Simulation summary

At the HISS level, C substituting for O ($\mathrm{C_{O}}$) in corundum (Al$_{2}$O$_{3}$) (net spin 1 μB at charge +5 and 0 μB at charge +4, in a metastable form at charge +4) (remark: it has rearranged away from the named sites; one charge is never the lowest (negative U); the same atoms are lower as another defect; an unsure charge correction; such values missed their lab check) shows a PL band width W(0 K) for electron capture by the +5 state of 0.88 eV.

At the harmonic transition-state theory on rev-vdW-DF2 level, SiHCl$_{3}$* scission to SiCl$_{3}$* + H* over Ni-terminated δ-phase Ni$_{2}$Si (100) (lattice axes b < a < c) carrying 2.9 preadsorbed PF$_{3}$ per nm² (1.05 nm² cell) (remark: this method missed its lab check on clean surfaces' barriers; the layer rearranges into a higher form than its reference, and a lower one may exist) shows a base-10 logarithm of the per-site reverse rate constant in s⁻¹ at 300 °C and unit coverages of 8.3 and a log10 γ (reaction probability per gas-phase collision with the surface, no blocking by the layer, 300 °C) of 0.0.

At the ωB97M-V//ωB97X-D3(BJ) level, the gas-phase dissociation MgCpPh → MgCp + Ph (remark: not checked against measurements) shows a BDE at 0 K of 3.27 eV.

According to GGA-PBEsol, the band of the symmetric N-H stretch of weakly hydrogen-bonded NH2 bonded to Si (one mode per cell) at the reacting site before the step N-H* + SiMe3(NMe2) → N-SiMe3* + HNMe2 on a-Si$_{3}$N$_{4}$ surface (4.3 NH$_{2}$ nm⁻², 4.3 NH nm⁻²) (1.2 nm² cell) (remark: such values missed their lab check in r2SCAN+rVV10; one small patch, and a learned potential made the glass) has a harmonic frequency ω of 3313 cm^-1.